Simulation summary

* Bi2CoMnO6 (R3): r2SCAN formation energy per atom -1.5 eV per atom
* Sr₂PCl (R-3m): r2SCAN+rVV10 magnetic moment 0.0 μB/atom
* CoF₃ (C2/m): r2SCAN+U formation energy per atom -2.1 eV per atom; vs observed: CoF3 (R-3c): formation enthalpy -790 kJ/mol (298 K)
* MoB₂O₆ (Pmn2₁): r2SCAN crystal density 3.28 g/cm3, cohesive energy 6.20 eV per atom
* Ni2BeSi2 (P-3m1): PBEsol cell volume per atom 11 Å³ per atom
* Cs2MnCl5 (P4/mmm): r2SCAN+U magnetic moment 0.0 μB/atom
* CsScS2 (P63/mmc): HSE06 calculated band gap 2.6 eV
* Ce3Y4O12 (P1): r2SCAN magnetic moment 0.0 μB/atom
* FeB₃ (C2/m): r2SCAN formation energy per atom -0.1 eV per atom
* HgTl₂SiPo₄ (I-42m): r2SCAN+rVV10 modulus of elasticity in shear 11 GPa, elastic modulus (E) 30 GPa
* Cs₂TeI₆ (Fm-3m): r2SCAN+rVV10 crystal density 4.81 g/cm3, energy relative to the most stable decomposition products -82 meV/atom, cohesive energy 2.37 eV per atom; vs observed: density 4.7 g/cm³ (cubic)
* CsNaZrF6 (Cmc21): r2SCAN magnetic moment 0.0 μB/atom
* Ca₂LuNbO₆ (P2₁/c): PBE magnetic moment 0.0 μB/atom
* CuNbI₆ (P1): a fit to the RPA's screening (on r2SCAN's bands) inverse screening length 1.14 Å⁻¹
* Ru₃BeSi₂ (I4/mmm): r2SCAN formation energy per atom -0.6 eV per atom
* PdRuF7 (P-1): r2SCAN+rVV10 cell volume per atom 13 Å³ per atom
* KMn₄PCl₆ (F-43m): r2SCAN+U highest magnetic moment on any atom 4.28 μB, magnetization 0.00 T, min(E_non-FM) − E_FM -63.3 meV per magnetic atom
* CsZnF₃ (R-3m): PBE magnetic moment 0.0 μB/atom
* Ca5Mg4In (R-3m): r2SCAN magnetic moment 0.0 μB/atom
* Y₃V₂N₆ (I4/mmm): PBE magnetic moment 0.0 μB/atom
* Fe₂SiO₄ (R3m): the learned potential PET-OMATPES, at its own relaxed structure and not DFT's MLIP-optimized volume 9.77 Å³ per atom, E_form (relaxed and evaluated with an ML potential) -2.026 eV per atom, energy above the convex hull after relaxation with a machine-learned potential alone 15 meV/atom
* Sr2MoO5 (C2/m): PBE cell volume per atom 18 Å³ per atom
* SrP₄O₁₁ (P2): r2SCAN formation energy per atom -2.4 eV per atom
* CsCr₃Bi₅ (Amm2): r2SCAN crystal density 7.79 g/cm3, energy relative to the most stable decomposition products 77 meV/atom, cohesive energy 2.55 eV per atom, electronic DOS g(E_F) 0.53 per eV per atom
* PbAl₂Te₄ (I422): r2SCAN+rVV10 cell volume per atom 32 Å³ per atom
* SrPdSi₃ (I4mm): r2SCAN calculated band gap 0.0 eV
* Mg3NiO4 (Pm-3m), transition: Néel: PBE+U linear response linear-response Curie–Weiss temperature Θ_CW -500 K, width of the magnon spectrum calculated by linear response 132 meV, spin-wave speed c from linear-response exchange parameters 48.6 km/s
* Si (Pmmn): r2SCAN crystal density 2.21 g/cm3, energy relative to the most stable decomposition products 69 meV/atom, cohesive energy 4.60 eV per atom; vs observed: Si (phase not stated): density 2.33 g/cm³ (77 K), cohesive energy 108 kcal/mol (heat of atomization at 298 K)
* Li₃SbO₄ (P2/c): PBE crystal density 4.37 g/cm3, energy relative to the most stable decomposition products -38 meV/atom, cohesive energy 4.33 eV per atom
* Cs2NaAlF6 (Fm-3m): GW (G₀W₀@r2SCAN) calculated band gap 11.6 eV
* FeWO4Cl (P4/nmm): r2SCAN crystal density 4.73 g/cm3, cohesive energy 5.52 eV per atom
* NaMgP (Pnma), gap: HSE06, wavelength: 400, thickness: 500: r2SCAN with independent particles and HSE06's gap high-frequency dielectric constant ε_∞ in the independent-particle approximation 6.84